formula  system  functional  remark  out-of-plane IR intensity per cell [km/mol]
bare Ru(0001)  band of the Ti-N stretch of N bonded to two C and Ti (one mode per cell) at the reacting site after the step Ti(NMe2)4 → Ti(NMe2)3* + NMe2*, 1.0 nm² cell  r²SCAN+rVV10  not checked against measurements; the product may have lower forms  13
low-cristobalite SiO$_{2}$(101) (single-silanol coverage: 4.9 nm⁻²)  band of the C-C stretch of CH3 bonded to C (mixed with the Si-O stretch of O bonded to C and Si; O-C stretch of CH2 bonded to C and O; one mode per cell) at the reacting site after the step O-H* + SiMe3(OEt) → O-SiMe2(OEt)* + CH4, cell covering 1.6 square nanometres  rev-vdW-DF2  not checked against measurements; the product may have lower forms  29
pristine α-Al$_{2}$O$_{3}$(0001)  band of the Hf-Cl stretch of Cl bonded to Hf (mixed with the motion of the slab's own bonds; 2 modes per cell) at the reacting site before the step HfCl3* → HfCl2* + Cl* (earlier: HfCl4 dissociates at its bond to Cl), cell covering 1.4 square nanometres  r²SCAN+rVV10  not checked against measurements; other bonds also changed, which the equation doesn't show; less sure, as it couples to atoms that were held  26
Si(100)-(2×1), with one H on each dimer atom  band of the umbrella of CH3 bonded to C (mixed with the wag of CH2 bonded to C and N; one mode per cell) at the reacting site after the step Si-H* + Hf(NEtMe)4 → Si-NEtMe* + HfH(NEtMe)3, 1.2 nm² cell  DFT (PBEsol)  not checked against measurements; the product may have lower forms  16